Simulation summary

formula	case	method	remark	closest O(ads)–Mo(surf) contact [angstrom]	closest C(ads)–Mo(surf) contact [angstrom]	r_max(O–C), adsorbate-internal bonds [angstrom]	carbon–hydrogen bond length in the adsorbate [angstrom]
HCOO adsorbed on Mo(110) with a precoverage of 4.5 N(CH₃)₂ nm⁻²	1.12 nm² cell	rev-vdW-DF2	the layer rearranges into a higher form than its reference, and a lower one may exist; an adsorbed state may be short-lived	2.10	2.29	1.42	1.10